Simulation summary

* Nb2VSi6 in C222: DFT-r2SCAN N_4d(EF) of Nb in states/(eV·Nb atom) 0.75, N_3d(EF) of V in states/(eV·V atom) 1.26, N_3p(EF) of Si in states/(eV·Si atom) 0.11
* monoclinic strontium rhodium hafnium oxide (Sr2RhHfO6) in C2/m: DFT-r2SCAN total magnetic moment per atom 0.10 μB/atom
* tetragonal YPd9In2 intermetallic in P4/mmm: DFT-r2SCAN ε″ (interband, 0.5 eV) 57, ε″ (interband, 0.75 eV) 42, ε″ (interband, 1 eV) 35, ε″ (interband, 1.25 eV) 22, ε″ (interband, 1.5 eV) 25, ε″ (interband, 2 eV) 25
* CuScOTe in P4/nmm: DFT-r2SCAN n-type DOS effective mass 5.4 m_e, 300 K effective density of conduction-band states NC 3.1e+20 cm⁻³, energy difference between the first and second conduction bands 0.00 eV, hole effective mass mp* 0.47 m_e, hole DOS mass mdh 2.4 m_e, Nv at room temperature 9.4e+19 cm⁻³